Computed values

PBE predicts that rhombohedral InAuTe2 in #160 has a lowest optical phonon at the zone centre (negative if imaginary) of 25.17 cm⁻¹.
MACE-MPA-0+D3(BJ) (machine-learned potential) predicts that monoclinic TiZrHf2S8 in #12 has a lowest optical phonon at the zone centre (negative if imaginary) of 39.21 cm⁻¹.
PET-OMAD-S (machine-learned potential) predicts that CdHgSTe in P3m1 has a lowest optical phonon at the zone centre (negative if imaginary) of 13.09 cm⁻¹.
PET-MAD-S 1.6 (machine-learned potential) predicts that hexagonal NbTa5N6 in #189 has a lowest optical phonon at the zone centre (negative if imaginary) of 152.8 cm⁻¹.